Ca₂ZnCdSi₂ (space group C2/m) by PET-MAD-S 1.6 (machine-learned potential) => bulk modulus B 54 GPa
YScB₄ (space group Pmma), 2 + 2 superlattice by DFT (r2SCAN) => calculated density 4.398 g/cm3, average distance from each atom to its closest neighbor 2.086 Å, lattice parameter a 3.219 Å, b lattice parameter 3.706 Å, c lattice constant 11.21 Å, average distance from Sc to its 12 nearest neighbors 2.605 Å